First-principles data

aqueous HF + H3O⁺ etch step on an oxidized Nb nitride surface (cluster NbO(OH)2-NHNbO(OH)2, Nb-N bond broken), 3 more waters included explicitly, 1 mol dm⁻³ etchant with its components already associated, metal first takes up the new ligand | ωB97M-V/SMD//B3LYP-D4 (remark: this method missed its lab check; the change with temperature is unreliable; the metal has fewer neighbors than in many solids, so may react far more easily than its film; the metal may hold too few waters; ωB97M-V's barriers on metals are below measured ones; forms with a further bridge, which can be much lower, were left out) | largest free energy barrier at 80 °C measured from the reactants or any preceding minimum: 46.4 kJ mol⁻¹ | log10 of the pseudo-first-order Eyring rate constant per bond in s⁻¹ at 80 °C and 1 mol/L preassociated etchant: 6.0
GeF$_{3}$-H oxidation at the Ge-H bond (oxidant: HO$_{2}$⁻, solvent: water), 3 further explicit waters, etchant at 1 mol/L, multistep oxidation | ωB97M-V/SMD//B3LYP-D4 (remark: this method missed its lab check; the change with temperature is unreliable; probably too high, as this functional overestimates saddles with a long O-O bond; ωB97M-V's barriers for Ge and SiGe are far above those from measured etch rates) | ΔG‡(80 °C, largest rise from reactants or any earlier minimum, incl. off-path): 114.3 kJ mol⁻¹ | log10 of the Eyring rate constant per bond (s⁻¹) at 80 °C and 1 M etchant: -4.0
Ge–Ge bond-breaking reaction of F⁻ with GeH(SiH$_{3}$)$_{2}$-GeH$_{3}$, a cluster model for SiGe, in water, 3 further explicit waters, etchant at 1 mol/L, direct path with no adduct | ωB97M-V/SMD//B3LYP-D4 (remark: this method missed its lab check; the change with temperature is unreliable; ωB97M-V's barriers for Ge and SiGe are far above those from measured etch rates) | largest free energy barrier at 80 °C measured from the reactants or any preceding minimum: 173.7 kJ mol⁻¹ | log10 of the Eyring rate constant per bond (s⁻¹) at 80 °C and 1 M etchant: -12.8
Si–N bond cleavage in Si(NHSiH$_{3}$)$_{2}$(OH)-NHSiH$_{3}$ (a silicon nitride cluster model) by HF$_{2}$⁻ with NH$_{4}$⁺ in aqueous solution, 3 further explicit waters, etchant at 1 mol/L, its parts already together, associative path | ωB97M-V/SMD//B3LYP-D4 (remark: this method missed its lab check; the change with temperature is unreliable; ωB97M-V's Si-N barriers are far below those from measured etch rates) | largest free energy barrier at 80 °C measured from the reactants or any preceding minimum: 68.5 kJ mol⁻¹ | log10 of the pseudo-first-order Eyring rate constant per bond in s⁻¹ at 80 °C and 1 mol/L preassociated etchant: 2.7
HF-induced splitting of the Si–N bond in a water-solvated silicon nitride cluster (Si(NH$_{2}$)$_{2}$F-NHSiH$_{3}$), 3 further explicit waters, etchant at 1 mol/L, associative path | ωB97M-V/SMD//B3LYP-D4 (remark: this method missed its lab check; the change with temperature is unreliable; probably overstates the barrier, as another protonated group would leave first; another path, with a much lower barrier, may be taken instead; ωB97M-V's Si-N barriers are far below those from measured etch rates) | largest free energy barrier at 80 °C measured from the reactants or any preceding minimum: 57.4 kJ mol⁻¹ | log10 of the Eyring rate constant per bond (s⁻¹) at 80 °C and 1 M etchant: 4.4
reaction of NH$_{3}$ with Ti(OH)$_{3}$–OTi(OH)$_{3}$ (model compound for TiO$_{2}$) that cleaves the Ti–O linkage in aqueous solution, 3 further explicit waters, etchant at 1 mol/L, a path on which the metal first binds the new group | ωB97M-V/SMD//B3LYP-D4 (remark: this method missed its lab check; the change with temperature is unreliable; the metal has fewer neighbors than in many solids, so may react far more easily than its film; the metal may hold too few waters; ωB97M-V's barriers on metals are below measured ones; forms with a further bridge, which can be much lower, were left out) | largest free energy barrier at 80 °C measured from the reactants or any preceding minimum: 57.9 kJ mol⁻¹ | log10 of the Eyring rate constant per bond (s⁻¹) at 80 °C and 1 M etchant: 4.3
aqueous Si-O scission with HF$_{2}$⁻ as the etching species (Si(OSiH$_{3}$)$_{3}$-OH cluster for SiO$_{2}$), 3 further explicit waters, etchant at 1 mol/L, associative path | ωB97M-V/SMD//B3LYP-D4 (remark: this method missed its lab check; the change with temperature is unreliable) | largest free energy barrier at 80 °C measured from the reactants or any preceding minimum: 58.7 kJ mol⁻¹ | log10 of the Eyring rate constant per bond (s⁻¹) at 80 °C and 1 M etchant: 4.2
aqueous cleavage of the Zn-O bond of Zn(OH)(H2O)2-OGa(OH)2(H2O) (a cluster model of an oxide of In, Ga, Zn or Sn, such as IGZO or ITO) by acid hydrolysis with H3O⁺, 3 further explicit waters, etchant at 1 mol/L, hydrolysis | ωB97M-V/SMD//B3LYP-D4 (remark: this method missed its lab check; the change with temperature is unreliable; the metal has fewer neighbors than in many solids, so may react far more easily than its film; the metal may hold too few waters; ωB97M-V's barriers on metals are below measured ones; forms with a further bridge, which can be much lower, were left out) | largest free energy barrier at 80 °C measured from the reactants or any preceding minimum: 22.0 kJ mol⁻¹ | log10 of the Eyring rate constant per bond (s⁻¹) at 80 °C and 1 M etchant: 9.6 | largest free energy barrier at 160 °C measured from the reactants or any preceding minimum: 23.5 kJ mol⁻¹ | log10 of the Eyring rate constant per bond (s⁻¹) at 160 °C and 1 M etchant: 10.1
Si(CH$_{3}$)$_{3}$–OSiH$_{3}$ + OH⁻(aq) (Si–O cleavage, low-k SiCOH cluster model), 3 further explicit waters, etchant at 1 mol/L, associative path | ωB97M-V/SMD//B3LYP-D4 (remark: this method missed its lab check; the change with temperature is unreliable) | largest free energy barrier at 80 °C measured from the reactants or any preceding minimum: 82.1 kJ mol⁻¹ | log10 of the Eyring rate constant per bond (s⁻¹) at 80 °C and 1 M etchant: 0.7
reaction of HF with Si(OSiH$_{3}$)$_{3}$–OH (model compound for SiO$_{2}$) that cleaves the Si–O linkage in aqueous solution, 3 further explicit waters, etchant at 1 mol/L, associative path | ωB97M-V/SMD//B3LYP-D4 (remark: this method missed its lab check; the change with temperature is unreliable) | largest free energy barrier at 80 °C measured from the reactants or any preceding minimum: 70.7 kJ mol⁻¹ | log10 of the Eyring rate constant per bond (s⁻¹) at 80 °C and 1 M etchant: 2.4
aqueous reaction in which F⁻ breaks the Ge-Ge bond of the Ge model cluster GeH(GeH$_{3}$)$_{2}$-GeH$_{3}$, 3 further explicit waters, etchant at 1 mol/L, direct path with no adduct | ωB97M-V/SMD//B3LYP-D4 (remark: this method missed its lab check; the change with temperature is unreliable; ωB97M-V's barriers for Ge and SiGe are far above those from measured etch rates) | largest free energy barrier at 80 °C measured from the reactants or any preceding minimum: 169.2 kJ mol⁻¹ | log10 of the Eyring rate constant per bond (s⁻¹) at 80 °C and 1 M etchant: -12.2
aqueous cleavage of the Si-H bond of SiH(SiH3)2-H (a cluster model of silicon) by HF with H3O⁺, 3 further explicit waters, etchant at 1 mol/L, its parts already together, direct path with no adduct | ωB97M-V/SMD//B3LYP-D4 (remark: this method missed its lab check; the change with temperature is unreliable) | largest free energy barrier at 80 °C measured from the reactants or any preceding minimum: 111.3 kJ mol⁻¹ | log10 of the pseudo-first-order Eyring rate constant per bond in s⁻¹ at 80 °C and 1 mol/L preassociated etchant: -3.6